BEEF-vdW on rescaled rev-vdW-DF2 geometries gives an interstitial O atom beneath the ZrSi2(021) surface with Si termination (axes c < a < b, the most weakly bound atom of an adsorbed layer of 9.8 O atoms/nm² (6 per cell), with the others left on the surface, most stable site up to 2.58 Å deep) (remark: the same calculation in rev-vdW-DF2 missed its lab check on pure metals; metastable, as a structure with a displaced host atom lies lower) an energy relative to O on the surface of 0.55 eV.

B3LYP-D4/C-PCM with no outer waters predicts that Zr(H3SiO4)2(H2O)6²⁺ (aq) (dodecahedral, singlet, ligand bound by 2 O, protonated at O ×6; ligand, in any protonation state: silicate) has a highest harmonic wavenumber of 3832 cm-1.

RPBE//rev-vdW-DF2 gives the Langmuir–Hinshelwood step HCOOH* + F* → HCOO* + HF* on the (211) surface of Ir precovered with 12.8 F per nm² (periodic surface cell of 1.09 square nanometres) (remark: not checked against measurements; the layer rearranges into a higher form than its reference, and a lower one may exist; an adsorbed state may be short-lived) a reaction energy (each species adsorbed separately) of 1.28 eV.

r2SCAN gives B at the coincidence interface of Ru(0001) with N-terminated wurtzite AlN(000-1) (substituting on the most compressed Ru site, one solute atom per 0.76 nm², matched at 4:3 surface cells, rotated by 30°, AlN strained by 0.5% and 0.5%) (remark: not checked against measurements; an idealized interface, with no sites tried inside the AlN) a segregation energy from an interstitial site in bulk Ru (negative if bound) of 0.90 eV.

HSE06 gives the Zr-Zn pair (Zr_Ga–Zn_Ga) in monoclinic gallium(III) oxide (charge +1, spin 1/2, on the Ga site with 4 O at a mean 1.84 Å and the Ga site with 6 O at a mean 2.00 Å, about C1 symmetry, nucleus: Zn with 4 O at 1.90 to 1.98 Å, part of the defect, 1.98 Å from the atom with the most spin) (remark: the isotropic part lacks core polarization) a principal ⁶⁷Zn hyperfine value (smallest in size) of -9.58 MHz, a principal ⁶⁷Zn hyperfine value (middle in size) of -9.88 MHz and a principal ⁶⁷Zn hyperfine value (largest in size) of -13.2 MHz.

r2SCAN gives cleavage through a sheet of Fe on Co sites in the (111) plane of CoSi2 [Fm-3m] (fluorite-type structure, 2.05 Fe per nm² or 1 per 4 primitive cells of the plane, neutral cell, cut between atomic planes 1.53 Å apart, with Si outermost on both sides) a rigid separation energy (at a rigid opening of 0.25 Å) of 0.411 J/m², a rigid separation energy (at a rigid opening of 0.45 Å) of 1.005 J/m², a rigid separation energy (at a rigid opening of 0.65 Å) of 1.585 J/m², a rigid separation energy (at a rigid opening of 0.9 Å) of 2.189 J/m², a rigid separation energy (at a rigid opening of 1.4 Å) of 2.923 J/m² and a rigid separation energy (at a rigid opening of 2.2 Å) of 3.252 J/m².

r2SCAN-D4//ωB97X-D3(BJ) predicts that the gas-phase reaction MoF5 + H2O2 → Mo(OOH)F4 + HF (remark: the same calculation in ωB97M-V missed its lab check on transition metals' reaction enthalpies) has a reaction enthalpy at 298 K of -18.7 kJ/mol.

LAK on r2SCAN geometries predicts that an O atom (bonded to 2 In and 1 Ga; 3.42 Å from the defect) at interstitial H (charge -1; as a hydroxyl; nearest metals Ga at 2.4 Å, In at 2.8 Å, In at 3.0 Å, In at 3.2 Å and Ga at 3.2 Å) in amorphous phase of In-Ga-Zn-O with 3:2:1 cation stoichiometry (remark: such values missed their lab check; a learned potential made the glass; it may ionize in a larger cell; metals trap two of the electrons, and in HSE06 such forms are almost never as stable as charge +1; includes a lasting rearrangement of the glass) has a quadrupole coupling C_Q of ¹⁷O of 3.12 MHz.

LDA on r2SCAN+rVV10 geometries predicts that a short-circuited Mo(110)/ZrO2(001)/Mo(110) capacitor with a polar Pca2_1 film (8 cation planes thick, bcc Mo strained to fit the film, abrupt single-domain model, polarization counted from cubic fluorite, with 1 O removed for each outermost cation at its top interface, polarized toward the top interface) (remark: not checked against measurements; a band edge may be pinned at the Fermi level) has a shift of the top interface's electron barrier from the stoichiometric interface's of -0.79 eV.

r2SCAN + T-matrix and Boltzmann transport gives interstitial H (H_i) in gallium antimonide (q = -1, n_def = 1 × 10²⁰ cm⁻³, no scattering by free carriers) (remark: this method missed its lab check on dopants that give free carriers; the defect's scattering is probably a little low) a reduction of the lattice thermal conductivity at 300 K of 50 % and an added thermal resistivity at 300 K of 28 m K/kW.

r2SCAN+rVV10 predicts that the reaction O-H* + ZrCp(NMe2)3 → O-Zr(C5H5)(NMe2)2* + HNMe2 (first ligand exchange) on hydroxylated w-ZnO(10-10) (3.0 terminal OH, 3.0 bridging OH and 3.0 H2O per nm²) (1.34 nm² simulation cell) (remark: not checked against measurements) has an adsorption energy before reaction (negative if bound) of -1.02 eV, a reaction energy (from the separated reactants to the separated products) of -1.73 eV, a reaction energy (from the separated reactants to the adsorbed products, before desorption) of -1.98 eV and a desorption energy of the gaseous product of 0.25 eV.

HSE06 predicts that the H-vacancy pair (H_i–v_Al) in theta-aluminum oxide (charge +1, spin 3/2, on the Al site with 4 O at a mean 1.77 Å, about Cs symmetry, nucleus: O with 3 Al at 1.80 to 1.94 Å, 3.0 Å from the atom with the most spin, mean of 2 alike) has a principal ¹⁷O hyperfine value (smallest in size) of 12.1 MHz, a principal ¹⁷O hyperfine value (middle in size) of 12.6 MHz, a principal ¹⁷O hyperfine value (largest in size) of -66.8 MHz and a core-polarization part of the isotropic ¹⁷O hyperfine coupling of 22.4 MHz.

rev-vdW-DF2 predicts that the band of the twist of CH2 bonded to three Ru (mixed with the antisymmetric Ru-C stretch of CH2 bonded to three Ru; one mode per cell) at the reacting site after the step Me* → CH2* + H* (earlier: Me is adsorbed alone) on bare Ru(0001) surface (slab model with a cell area of 1.0 nm²) (remark: not checked against measurements; the product may have lower forms) has an infrared intensity (per cell, field normal to the surface) of 0.0 km/mol.

r2SCAN ΔSCF on HSE06 geometries predicts that an O atom (bonded to 2 Si at 1.59 to 1.72 Å with an angle of 149°; 2.3 Å from the defect's centre; 1.4 Å into the amorphous SiO2 from the Si/SiO2 interface at the channel's lower face) at interstitial H (charge -1; 2.5 Å into the amorphous SiO2 from the SiO2/Hf0.5Zr0.5O2 interface nearest the channel's lower face) in a stack of Hf0.5Zr0.5O2/SiO2 on Si(001) (remark: atoms' shifts narrowly missed their lab check; one small model of the interface; atoms move off their sites) has a core-level O 1s binding-energy shift (relative to the mean line inside the amorphous SiO2 on the channel's upper face without the defect) of -1.36 eV.

r2SCAN+rVV10 gives a C atom (bonded to 2 F and C, and to O of the surface) of intact adsorbed hexafluorobutadiene on bare monoclinic HfO2(-111) (coverage 0.76 per nm²) (remark: at best metastable, as a reacted form is lower) a shortest bond length C-F of 1.36 Å, a longest bond length C-F of 1.37 Å, a bond length C-C of 1.52 Å, a bond length C-O (to the surface) of 1.35 Å and a height above the adsorbate-free surface's top heavy atom of 1.4 Å.

HSE06 gives Se at the site of a nitrogen dangling bond with three Ga neighbours, near the interface of Si3N4 grown on the polar faces of GaN (at a depth of 1.0 Å in GaN, measured from interface 2 between its N face (000-1) and Si3N4) (remark: one site in one model) a net spin moment (charge state 0) of 0.00 μB, a length of the Se atom's shortest bond, to Ga (charge state 0) of 2.295 Å and an intrinsic atomic orbital (IAO) charge of the Se atom (charge state 0) of -0.02 e.